Computed values

- amorphous In-Ga-Zn oxide (In:Ga:Zn = 4:2:3), O atom (neighbours Ga at 1.82 Å (which has 4 O), Zn at 2.04 Å (3 O), In at 2.10 Å (5 O); 2.38 Å from the defect) at an O vacancy (charge +2; the missing O was bonded to 2 In, 1 Ga and 1 Zn; nearest metals Zn at 1.8 Å, Ga at 2.5 Å, In at 2.6 Å, In at 2.7 Å and Zn at 3.5 Å): HSE06 ΔSCF on r2SCAN geometries (remark: not checked against measurements; a learned potential made the glass; the structure isn't a minimum in HSE06; without the cell's charged background, about 0.2 eV higher per unit of positive charge) O 1s core-level binding energy shift relative to the O average in the defect-free film 0.22 eV
- α-Al2O3 (R-3c), C on Al's site next to F on O's site, charge +2, C1 symmetry, local vibrational mode: the 3rd highest of 3, mostly of atoms other than the defect's C and F: HSE06 at r2SCAN's lattice (remark: its lab check passed, but had no case like this) ν_harm 1074 cm-1
- baddeleyite (zirconium oxide), Te_O, 3-fold Zr-coordinated O site, mean distance 2.09 Å, total magnetic moment 1 μB for q = +3 and 0 μB for q = +2, metastable configuration for q = +3: HISS (remark: it has rearranged away from the named sites; one charge is never the lowest (negative U); the host also self-traps holes; such values missed their lab check) full width at half maximum of the emission band at 0 K for hole capture at charge +2 0.49 eV
- 2-atom Cu cluster on Ru(0001), with a full layer of H in fcc hollows, not reacted with the substrate: DFT (PBEsol) (remark: the same calculation in r2SCAN+rVV10 missed its lab check; rests on an intact structure that is metastable against reacting with the surface) energy of the heaped or upright form less the flat-lying form 1.54 eV
- amorphous In-Ga-Zn oxide (In:Ga:Zn = 1:3:2), In atom (bonded to 4 O; to 5 O without the defect; 3.51 Å from the defect) at an O vacancy holding two H (charge 0; as two H on metals; the missing O was bonded to 2 In, 1 Ga and 1 Zn; nearest metals In at 1.6 Å, Ga at 1.8 Å, Zn at 2.7 Å, In at 3.3 Å and Ga at 3.8 Å): r2SCAN meta-GGA (remark: such values missed their lab check, which had only other elements; a learned potential made the glass; the structure isn't a minimum in HSE06; includes a lasting rearrangement of the glass) C_Q(¹¹⁵In) -133 MHz, ηQ 0.40
- initially clean (100) surface of NiO after 0.7 O per nm² have each been replaced by 2 Cl, removal of one surface atom as NiCl2(g), 1.38 nm^2 surface supercell: HSE06//r2SCAN+rVV10 (remark: not checked against measurements; an upper bound) ΔE_removal at the most favorable site found, with any ligands drawn from the surface 3.92 eV
- a 2-atom Ir cluster on Si(111), with one H on each top Si atom, lowest form found, including any reaction with the surface: HSE06+D3(BJ)//r2SCAN+rVV10 (remark: the same calculation in r2SCAN+rVV10 missed its lab check; it reacts with the surface, and a lower structure may well be missing) per-atom dissociation energy of the supported cluster into isolated adatoms 0.76 eV, cluster binding energy per atom with respect to atoms in vacuum (> 0 if bound) 5.58 eV
- non-crystalline In–Ga–Zn oxide with [In]:[Ga]:[Zn] = 2:1:1, Zn atom (bonded to 3 O; to 4 O without the defect; 1.85 Å from the defect) at an O vacancy (charge 0; the missing O was bonded to 2 In and 2 Zn; nearest metals Zn at 1.6 Å, Zn at 1.9 Å, In at 2.1 Å, In at 2.5 Å and Ga at 3.4 Å): HSE06 on r2SCAN geometries (remark: such values missed their lab check; a learned potential made the glass) ⁶⁷Zn quadrupole coupling constant (C_Q) 10.5 MHz
- gaseous MoCp(NH2)⁺, quartet, cation of: amido(cyclopentadienyl)molybdenum: ωB97X-D3(BJ) min. Mo-C distance (centre to ligand) 2.254 Å, center-to-ligand d_max(Mo–C) 2.369 Å, interatomic distance d(Mo-N) 1.919 Å, angle at Mo between the Cp ring center and N 155 deg
- homogeneous gas-phase silylation step Hf(CH₃O)₄ + SiH₄ → Hf(CH₃O)₃(SiH₃) + CH₃OH: transition-state theory with Eckart tunneling on PBE0-D3(BJ)//ωB97X-D3(BJ) (remark: not checked against measurements) decadic logarithm of the reaction rate constant in cm³ per molecule per second at 100 °C in the high-pressure limit -31.0, decadic logarithm of the reaction rate constant in cm³ per molecule per second at 200 °C in the high-pressure limit -26.9, decadic logarithm of the reaction rate constant in cm³ per molecule per second at 300 °C in the high-pressure limit -24.2, decadic logarithm of the reaction rate constant in cm³ per molecule per second at 400 °C in the high-pressure limit -22.3
- abstraction Nb(CH₃)₃Cl₂(g) + H(g) → Nb(CH₃)₃Cl(g) + HCl(g): transition-state theory with Eckart tunneling on PBE0-D3(BJ)//ωB97X-D3(BJ) (remark: not checked against measurements) decadic logarithm of the reaction rate constant in cm³ per molecule per second at 100 °C in the high-pressure limit -11.8, decadic logarithm of the reaction rate constant in cm³ per molecule per second at 200 °C in the high-pressure limit -11.4, decadic logarithm of the reaction rate constant in cm³ per molecule per second at 300 °C in the high-pressure limit -11.2, decadic logarithm of the reaction rate constant in cm³ per molecule per second at 400 °C in the high-pressure limit -11.0
- free pair of neutral germanium and niobium atoms, lowest electronic state found, unrestricted calculation: scalar-relativistic r2SCAN Nα − Nβ at R = 0.7 Å 1, Nα − Nβ at R = 0.8 Å 1, Nα − Nβ at R = 0.9 Å 1, Nα − Nβ at R = 1 Å 1, Nα − Nβ at R = 1.1 Å 1, Nα − Nβ at R = 1.2 Å 3